Computed values

amorphous SiO2 with a surface OH concentration of 4.1 × 10¹⁴ cm⁻², etch step (*O)SiF3 + HCl(g) + H2O(g) → *OH + H2O(g) + SiClF3(g) (HCl breaking the last Si-O back bond, with H2O as the proton's relay; once the site has reacted with 2 HF), at a site where one Si atom starts bonded to F at 1.56, F at 1.57, F at 1.57, O at 1.60 Å, 1.45 nm² cell by transition-state theory on rev-vdW-DF2//r²SCAN+rVV10 (remark: r2SCAN+rVV10 missed its lab check on barriers; one patch of a glass that a learned potential made; one site of one small amorphous model; the products lie above the transition state; the surface is metastable, as it has a lower form) → log10 of the rate constant of crossing the barrier in s⁻¹ (from the adsorbed state, 25 °C) -4.4, log10 of the rate constant of crossing the barrier in s⁻¹ (from the adsorbed state, 250 °C) 2.5, log10 of the rate constant of crossing the barrier in s⁻¹ (from the adsorbed state, 600 °C) 6.3